Simulation summary

| compound | method | result |
|---|---|---|
| HfSe<sub>2</sub>(0001) (P-3m1) grown on MoSe<sub>2</sub>(0001) (P6<sub>3</sub>/mmc) | r2SCAN+rVV10 | work of separation 0.280 J/m²; shortest distance across 3.59 Å; interface dipole 0.0337 eV |
| IrO<sub>2</sub>(110) (P4<sub>2</sub>/mnm) grown on As(0001) (R-3m) | r2SCAN+rVV10 | work of separation 1.33 J/m²; shortest distance across 1.78 Å; contact potential 1.72 eV |